Calculated properties

Rb<sub>3</sub>Y<sub>3</sub>PuO<sub>8</sub> [No. 166] | r2SCAN+U | avg. Bader charge (Rb) 0.83 e | avg. Bader charge (Y) 2.19 e | avg. Bader charge (Pu) 2.33 e | avg. Bader charge (O) -1.42 e
CsLaPo<sub>2</sub> [No. 166] | r2SCAN shifted to the HSE06 gap+SOC | calculated E<sub>onset</sub> − E<sub>g</sub> 0.66 eV | direct absorption onset at α = 10 μm⁻¹ 2.13 eV | direct-transition absorption coefficient α(589 nm) 9.2 per μm | theoretical maximum power conversion efficiency of a 0.5 μm thick solar cell from direct absorption 14.3 %
YMn6Ga2Sn4 [P6/mmm] | DFT-r2SCAN | imaginary part of the interband dielectric function at 3 eV 12 | imaginary part of the interband dielectric function at 5 eV 9.7
CaAg6Zn6 [Immm] | DFT-r2SCAN | worst-axis resistivity scaling figure of merit ρ<sub>0</sub> × λ 13.2 ×10⁻¹⁶ Ω m²
MgPd2As [Pnma] | DFT-r2SCAN | Drude plasma frequency 2.78 eV | root-mean-square Fermi velocity 4.27 ×10⁵ m/s | resistivity–mean free path product (ρλ) 29.0 ×10⁻¹⁶ Ω m² | smallest principal plasma frequency 2.15 eV | maximum plasma frequency 3.30 eV | ρλ product along the best axis 20.2 ×10⁻¹⁶ Ω m²
Cs2(UO2)2(SO4)3 [P-421m] | DFT-r2SCAN | electron effective mass m<sub>n</sub>* (density of states) 46 m_0 | N<sub>C</sub> (300 K) 7.8e+21 per cm³ | spacing of the two lowest CBs 0.00 eV | hole effective mass 20 m_0 | density of states effective mass of holes 12 m_0 | effective density of states in the valence band at 300 K 1e+21 per cm³
LiFeMo<sub>2</sub>O<sub>8</sub> [No. 2] | DFT-HSE06 | calculated E<sub>g</sub>^dir 3.84 eV
Ti2Fe5GaB2 [P4/mbm] | DFT-r2SCAN | magnetization 0.56 T | spin polarization at E<sub>F</sub> -46 %
Ba2ZrO3 [Immm] | DFT-r2SCAN | density of states at the Fermi energy 0.12 per eV per atom
Sr<sub>2</sub>Mg<sub>3</sub>InSn<sub>4</sub> [No. 115] | DFT-r2SCAN | average volume per atom 29 Å3/atom
Ni3Sn-type Sc<sub>3</sub>In | DFT-r2SCAN | single-crystal elastic constant C11 120 GPa | single-crystal elastic constant C12 46.6 GPa | single-crystal elastic constant C13 35.1 GPa | single-crystal elastic constant C33 134 GPa | single-crystal elastic constant C44 46.5 GPa
YHO [No. 166] | DFT-r2SCAN | calculated E<sub>g</sub>^dir 4.18 eV
Y<sub>2</sub>RuPt<sub>3</sub>Al<sub>4</sub> [No. 115] | DFT-r2SCAN | reflectivity (450 nm) 56 % | reflectivity (550 nm) 56 % | reflectivity (633 nm) 56 % | reflectivity (650 nm) 56 %
MnTiVSe<sub>2</sub>S<sub>2</sub> [No. 8] | r2SCAN shifted to the HSE06 gap | 589 nm refractive index along an indicatrix axis inclined at 17° to b 3.38 | principal refractive index at 589 nm (18° from a) 3.40 | n(589 nm) nearly ⊥ ab 3.91
Ba<sub>2</sub>MnTe<sub>3</sub> [No. 63] | r2SCAN+rVV10 | splitting between the top valence band and the next same-spin band 0.00 eV
RbTlCuBr<sub>6</sub> [No. 1] | r2SCAN+rVV10 shifted to the HSE06 gap | principal refractive index at 589 nm (14° from a) 1.52 | n at 589 nm along the indicatrix axis 32° from the crystallographic c axis 2.19 | 589 nm refractive index along an indicatrix axis inclined at 38° to b 2.34
AgPuBr<sub>6</sub> [No. 12] | r2SCAN+rVV10 | electric field gradient V<sub>zz</sub> at Ag -4.61 ×10²¹ V/m² | (V<sub>xx</sub> − V<sub>yy</sub>)/V<sub>zz</sub> at the Ag site 0.29
Mn<sub>2</sub>RhPt [No. 139] | DFT-r2SCAN | bulk elastic modulus 165 GPa
XeF<sub>3</sub> [No. 14] | r2SCAN+rVV10 | single-crystal elastic constant C11 25.2 GPa | single-crystal elastic constant C12 12.5 GPa | single-crystal elastic constant C13 11.5 GPa | single-crystal elastic constant C22 28.5 GPa | single-crystal elastic constant C23 11.8 GPa | single-crystal elastic constant C33 28.6 GPa
MnCoRuZn [No. 216], recoil-free γ-ray resonance absorption by ruthenium-99 | DFT-r2SCAN | chemical isomer shift of Ru relative to ruthenium metal -0.21 mm/s | nuclear quadrupole coupling constant of ruthenium -0.20 mm/s | electric field gradient V<sub>zz</sub> at Ru -2.62 ×10²¹ V/m² | (V<sub>xx</sub> − V<sub>yy</sub>)/V<sub>zz</sub> at the Ru site 0.00
Gd<sub>2</sub>AgAl<sub>3</sub> [No. 166] | DFT-r2SCAN | worst-axis resistivity scaling figure of merit ρ<sub>0</sub> × λ 24.9 ×10⁻¹⁶ Ω m²
CaLa<sub>8</sub>Ir<sub>4</sub> [No. 12] | DFT-r2SCAN | average volume per atom 35 Å3/atom
BaIn<sub>2</sub>Ge [No. 63] | DFT-r2SCAN | E<sub>f</sub> -0.5 eV per atom
TiNi<sub>5</sub>Pt<sub>6</sub> [No. 12] | DFT-r2SCAN | Ti spin moment magnitude (with SOC) 0.16 μB | Pt spin moment magnitude (with SOC) 0.24 μB | total spin magnetic moment with spin-orbit coupling 5.22 μB per formula unit
MgInSn [No. 107] | DFT-r2SCAN | 5s-projected local density of states at the Fermi level per eV per indium atom 0.14 | 5p-projected local density of states at the Fermi level per eV per indium atom 0.39 | 5s-projected local density of states at the Fermi level per eV per tin atom 0.10 | 5p-projected local density of states at the Fermi level per eV per tin atom 0.51
LaAu<sub>9</sub>In<sub>2</sub> [No. 166] | DFT-r2SCAN | number of electrons in occupied 5d states per La atom 2.0 | barycentre of the filled part of the La 5d band referenced to the Fermi energy -3.34 eV | number of electrons in occupied 4f states per La atom 0.2 | barycentre of the filled part of the La 4f band referenced to the Fermi energy -2.46 eV | number of electrons in occupied 5d states per Au atom 9.7 | barycentre of the filled part of the Au 5d band referenced to the Fermi energy -4.68 eV
BaLa2TeO7 [P21/c] | DFT-r2SCAN | average QTAIM atomic volume of Ba 22.8 Å^3 | average QTAIM atomic volume of La 18.0 Å^3 | average QTAIM atomic volume of Te 8.4 Å^3 | average QTAIM atomic volume of O 13.7 Å^3
NaTlTeCl<sub>6</sub> [No. 163] | r2SCAN+rVV10 | electron effective mass m<sub>n</sub>* (density of states) 5.7 m_0 | N<sub>C</sub> (300 K) 3.4e+20 per cm³ | spacing of the two lowest CBs 0.00 eV | hole effective mass 0.81 m_0 | density of states effective mass of holes 0.77 m_0 | effective density of states in the valence band at 300 K 1.7e+19 per cm³
Ti<sub>2</sub>Rh<sub>3</sub>Sn<sub>2</sub> [No. 160] | DFT-r2SCAN | closest Rh–Sn contact distance 2.64 Å | closest Ti–Rh contact distance 2.65 Å
SrCmIO<sub>6</sub> [No. 163] | r2SCAN shifted to the HSE06 gap | direct absorption onset at α = 1 μm⁻¹ 4.18 eV | calculated E<sub>onset</sub> − E<sub>g</sub> 0.55 eV | direct absorption onset at α = 10 μm⁻¹ 4.73 eV | direct-transition absorption coefficient α(589 nm) 0.00 per μm | theoretical maximum power conversion efficiency of a 0.5 μm thick solar cell from direct absorption 0.0 %
Ti<sub>3</sub>Pd<sub>4</sub>Au [No. 51] | DFT-r2SCAN | closest Ti–Pd contact distance 2.68 Å | closest Pd–Au contact distance 2.78 Å
C<sub>12</sub>H<sub>12</sub>Br<sub>2</sub>CdN<sub>2</sub> [No. 15] | r2SCAN+rVV10 shifted to the HSE06 gap | long-wavelength index of refraction 1.86 | ion-clamped dielectric constant 3.44 | index of refraction n for 589 nm light 1.93 | zero-frequency electronic birefringence Δn(0) 0.399 | birefringence (λ = 589 nm) 0.488 | ν<sub>d</sub> 15